[r²SCAN on HSE06 geometries] alpha-Al2O3 (space group R-3c), Ca on Al's site next to Ca on Al's site, charge -1, spin 1/2, about C1 symmetry, nucleus: O with 3 Al at 1.85 to 1.96 Å and 1 Ca at 2.40 Å, 2.2 Å from the atom with the most spin: electric quadrupole interaction constant eQV_zz/h of O-17 = -5.98 MHz, atomic spin population (Voronoi partitioning) = 0.405 electrons
[r²SCAN on HSE06 geometries] monoclinic O₂Zr (space group P2₁/c), Se atom occupying an O lattice site (SeO), charge -1, spin 1/2, on the O site with 3 Zr at a mean 2.09 Å, about C1 symmetry, nucleus: O with 4 Zr at 2.14 to 2.22 Å, 2.16 Å from the atom with the most spin: electric quadrupole interaction constant eQV_zz/h of O-17 = -0.91 MHz, atomic spin population (Voronoi partitioning) = 0.033 electrons
[DD-PBE0 on HSE06 geometries] monoclinic HfO2 (space group P21/c), Nb on Hf's site next to interstitial F, charge -2, spin 1, about C1 symmetry, nucleus: O with 2 Hf at 2.00 to 2.01 Å and 1 Nb at 2.09 Å, 2.09 Å from the atom with the most spin (remark: the sign means little, as η is near 1): electric quadrupole interaction constant eQV_zz/h of O-17 = 1.78 MHz
[r²SCAN on HSE06 geometries] HfO₄Zr (space group Pc), N-La pair (NO–LaHf), polar orthorhombic phase, Hf and Zr in alternate (001) planes, charge +1, spin 1/2, on the O site with 2 Hf and 2 Zr at a mean 2.19 Å, about C1 symmetry, nucleus: O with 2 Hf at 2.11 to 2.25 Å and 2 Zr at 2.16 to 2.38 Å, 2.63 Å from the atom with the most spin (remark: this charge is never the stable one): electric quadrupole interaction constant eQV_zz/h of O-17 = 1.09 MHz, atomic spin population (Voronoi partitioning) = 0.017 electrons
[r²SCAN on HSE06 geometries] α-quartz O₂Si, Cd atom occupying a Si lattice site (CdSi), charge +2, spin 2, about C2 symmetry, nucleus: O with 2 Si at 1.59 to 1.63 Å, 2.49 Å from the atom with the most spin, mean of 2 alike (remark: a lower, rearranged state exists; the ground state is unsure): electric quadrupole interaction constant eQV_zz/h of O-17 = -4.06 MHz, atomic spin population (Voronoi partitioning) = 0.088 electrons